Computed values

Formula & Symmetry & Case & Functional & Long-time d-shell moment in the paramagnet (maximum over sites) [Bohr magnetons] & Largest instantaneous d-shell moment m_inst [Bohr magnetons] \\
\hline
V₃Al & Pm3̄n & - & PBEsol+DMFT & 0.467 & 1.949 \\
Ga7Te10 & R32 & Pd substituting for Te (site 5 of 5), 1 in 20 & PBEsol+DMFT & 0.000 & 0.593 \\